gas-phase SiF₂(CH₃)(N(CH₃)₂) + HF ⟶ SiF₃N(CH₃)₂ + CH₄ / transition-state theory with Eckart tunneling on ωB97M-V//ωB97X-D3(BJ) (remark: this method missed its lab check on rates) / log10 of the reaction probability per collision (100 °C, high-pressure limit): -22.8 / log10 of the reaction probability per collision (200 °C, high-pressure limit): -19.1 / log10 of the reaction probability per collision (300 °C, high-pressure limit): -16.6 / log10 of the reaction probability per collision (400 °C, high-pressure limit): -14.9
the gas-phase protolysis Ta(OH)3I2 + H2O → Ta(OH)4I + HI / transition-state theory with Eckart tunneling on ωB97M-V//ωB97X-D3(BJ) (remark: this method missed its lab check on rates; overstated, as the saddle lies below the reactants) / log10 of the reaction probability per collision (100 °C, high-pressure limit): -2.3 / log10 of the reaction probability per collision (200 °C, high-pressure limit): -3.0 / log10 of the reaction probability per collision (300 °C, high-pressure limit): -3.3 / log10 of the reaction probability per collision (400 °C, high-pressure limit): -3.6
gas-phase ligand exchange via proton transfer VCl₄ + HN(CH₃)₂ → V(N(CH₃)₂)Cl₃ + HCl / transition-state theory with Eckart tunneling on ωB97M-V//ωB97X-D3(BJ) (remark: this method missed its lab check on rates) / log10 of the reaction probability per collision (100 °C, high-pressure limit): -8.2 / log10 of the reaction probability per collision (200 °C, high-pressure limit): -7.5 / log10 of the reaction probability per collision (300 °C, high-pressure limit): -7.0 / log10 of the reaction probability per collision (400 °C, high-pressure limit): -6.6
gas-phase protolysis Ir(acac)3 + HI → Ir(acac)2I + Hacac, Hacac: acetylacetone (enol), acac: acetylacetonate / transition-state theory with Eckart tunneling on ωB97M-V//ωB97X-D3(BJ) (remark: this method missed its lab check on rates) / log10 of the reaction probability per collision (100 °C, high-pressure limit): -16.7 / log10 of the reaction probability per collision (200 °C, high-pressure limit): -13.9 / log10 of the reaction probability per collision (300 °C, high-pressure limit): -12.1 / log10 of the reaction probability per collision (400 °C, high-pressure limit): -10.9